Computed values

Compound, Symmetry, System, Method, Remark, Result
bare AlN(10-10) surface, -, "surface Al atom (bonded to 3 N, and to N of the adsorbate; level with the adsorbate-free surface's top heavy atom) beside reacted SiMe3(NHSiMe3) (split into C5H16NSi2 (on Al and N) and CH3 (on Al)), coverage 0.59 per nm²", HSE06 ΔSCF on r2SCAN+rVV10 geometries, "its lab check passed, but had no case like this; its calibration, in a metal, may not carry over; other products may be lower", "core-level Al 2p3/2 binding energy (from the vacuum level of the adsorbate-free surface, calibrated to one measured line) 77.72 eV"
vapor-phase ligand metathesis of ZrHF3 with AlH3 giving ZrH2F2 and AlH2F, -, -, collision-limit rate theory on PW6B95-D3(BJ)//ωB97X-D3(BJ), "not checked against measurements; no saddle was found, and the real rate may be far lower; the pair may be trapped as a complex", "log10 of an upper bound on the rate constant in cm³ molecule⁻¹ s⁻¹ (100 °C, high-pressure limit) -14.9; log10 of an upper bound on the rate constant in cm³ molecule⁻¹ s⁻¹ (200 °C, high-pressure limit) -13.5; log10 of an upper bound on the rate constant in cm³ molecule⁻¹ s⁻¹ (300 °C, high-pressure limit) -12.6; log10 of an upper bound on the rate constant in cm³ molecule⁻¹ s⁻¹ (400 °C, high-pressure limit) -12.0"
slab of GaN(0001) passivated with OH on ¾ of its uppermost Ga atoms and H2O on the remaining ¼, -, "etch step *Ga + *OH + HCl(g) + H2O(g) → *Ga-Cl + H2O(g) + H2O(g) (HCl turning OH into H2O, with H2O as the proton's relay), 1.05 nm² cell", ωB97M-V//r2SCAN+rVV10, "not checked against measurements; the polar slab has an unscreened field; the surface is metastable, as it has a lower form", "co-adsorption energy of both molecules before reaction (negative if bound) -0.91 eV; reaction energy (from the separated reactants to the separated products) -0.61 eV; reaction energy (from the separated reactants to the separated products, at the best site found) -0.63 eV; reaction energy (from the separated reactants to the adsorbed products, before desorption) -0.88 eV; desorption energy of both gaseous products 0.26 eV"
antipolar orthorhombic (Pbca) ZrO2 with Se on 6.25% of the anion sites, -, "stress-free, Zr32O60Se4 cell", r2SCAN+rVV10, not checked against measurements, calculated band gap (counting any defect levels) 2.30 eV
alpha-aluminum oxide, R-3c, "Al-site Zn adjacent to an O-site vacancy (Zn_Al–V_O), in its lowest form at each charge", hybrid DFT (HSE06), not checked against measurements, relaxation volume (charge 0) 3.4 Å³
"β-Si3N4(0001) with 6.0 NH2 and 6.0 NH per nm², then modified (added HCl: 0.7 per nm²)", -, "recoil ejection of Si(NH3) from the surface, kick along the outward normal to the group Si(NH3) as a whole, which has 3 Si-N bonds to the surface and whose Si lies 2.70 Å below the highest atom, 1.50 nm² cell at 0 K, one trajectory after a recoil of 33.18 eV", r2SCAN molecular dynamics, -, gain in potential energy (at 38.03 fs) 15.71 eV; gain in potential energy (at 45.33 fs) 17.72 eV; gain in potential energy (at 69.95 fs) 17.71 eV; gain in potential energy (at 84.3 fs) 17.89 eV; gain in potential energy (at 97.09 fs) 17.29 eV
non-crystalline SiO2 with 4.1 surface OH per nm², -, "reaction O-H* + O-ZnCl* → (O)2Zn* + HCl (later ligand exchange; following O-H* + ZnCl2 → O-ZnCl* + HCl; the grafted Zn is bonded to one O and one OH of the surface), 1.45 nm² cell", RPBE//r2SCAN+rVV10, r2SCAN+rVV10 missed its lab check on barriers; a lower path may exist; may be largely strain; one patch of a glass that a learned potential made; the saddle may be that of another motion, "activation barrier 1.72 eV; reverse barrier (from the adsorbed products) 0.14 eV; overall barrier (largest rise from any state to a later one, desorption included) 1.75 eV"
monoclinic ZrO2, P21/c, "N on O's site next to N on O's site, charge +1, spin 1/2, on the O site with 3 Zr at a mean 2.09 Å and the O site with 3 Zr at a mean 2.09 Å, about C1 symmetry, nucleus: Zr with 5 O at 2.10 to 2.19 Å and 2 N at 2.11 to 2.21 Å, 2.11 Å from the atom with the most spin", DD-PBE0 on HSE06 geometries, -, quadrupole coupling eQVzz/h of ⁹¹Zr -45.5 MHz; net spin on the atom (in its Voronoi cell) -0.001 electrons
α-quartz germania, -, "O-site S (S_O), in its lowest form at each charge", DD-r2SCAN, not checked against measurements, "relaxation volume (charge 0) 18.7 Å³; slope of the formation energy with tensile biaxial strain in the (001) plane (charge 0) -67 meV/%; slope of the formation energy with tensile strain under uniaxial stress along [100] (charge 0, minimum over orientations) -52 meV/%; slope of the formation energy with tensile strain under uniaxial stress along [100] (charge 0, maximum over orientations) -9 meV/%"
amorphous In-Zn oxide (In:Zn = 1:5), -, "Zn atom (bonded to 4 O; 3.77 Å from the defect) at an O vacancy holding two H (charge 0; as two H on metals; the missing O was bonded to 2 In and 2 Zn; nearest metals Zn at 2.1 Å, Zn at 2.1 Å, In at 2.2 Å, In at 2.8 Å and Zn at 3.2 Å)", DFT (r2SCAN), not checked against measurements; a learned potential made the glass; with the core hole its sign may differ, initial-state Zn 1s binding-energy shift (relative to its element's mean in the defect-free film) -0.43 eV; initial-state Zn 1s binding-energy shift (relative to the same atom without the defect) -0.12 eV
amorphous gallium-zinc oxide (2:1 Ga:Zn), -, "Ga atom (bonded to 4 O; 4.00 Å from the defect) at an O vacancy holding two H (charge 0; as two H on metals; the missing O was bonded to 2 Ga and 2 Zn; nearest metals Ga at 2.2 Å, Ga at 2.4 Å, Zn at 2.5 Å, Zn at 2.6 Å and Ga at 3.6 Å)", DFT (r2SCAN), not checked against measurements; a learned potential made the glass; with the core hole its sign may differ, initial-state Ga 1s binding-energy shift (relative to its element's mean in the defect-free film) -0.33 eV; initial-state Ga 1s binding-energy shift (relative to the same atom without the defect) -0.15 eV
amorphous In-Ga-Zn-O (In:Ga:Zn = 5:1:6), -, "O atom (bonded to 4 In; 3.28 Å from the defect) at an O vacancy (charge 0; the missing O was bonded to 1 In and 3 Zn; nearest metals In at 1.8 Å, Zn at 1.9 Å, Zn at 2.1 Å, Zn at 2.7 Å and Zn at 3.7 Å)", DFT (r2SCAN), not checked against measurements; a learned potential made the glass; with the core hole its sign may differ, initial-state O 1s binding-energy shift (relative to its element's mean in the defect-free film) 0.26 eV; initial-state O 1s binding-energy shift (relative to the same atom without the defect) -0.16 eV